Simulation summary

| Compound | Symmetry | Case | Theory | Remark | net magnetic moment μ [Bohr magnetons per atom] |
|---|---|---|---|---|---|
| MnPtCu2 | P4/mmm | at 10 GPa | HISS | - | 1.19 |
| Zr3Co3Zn2Hg | No. 40 | ordered, space group Pm, 67% unlike pairs | r2SCAN meta-GGA | - | 0.21 |
| Fe3Co2Ni5 | No. 156 | - | mBEEF | - | 1.49 |
| NpAl3 | No. 221 | +4.5% [110] uniaxial strain | r2SCAN meta-GGA | not the ground state | 0.99 |
| TiCo5 | No. 216 | +2.25% biaxial strain in (001), no Poisson relaxation | r2SCAN meta-GGA | doubtful | 1.29 |
| C8H28F6N2O4V2 | No. 2 | under 2 GPa | optB88-vdW | doubtful: it relaxed to a cell whose proportions differ from the given one's by over 8% | 0.04 |
| C8H28F10N4O2Ti2 | No. 14 | - | HSE06 hybrid DFT | not the ground state | 0.00 |
| Co4IrNiAl6 | P4mm | - | HISS | - | 0.29 |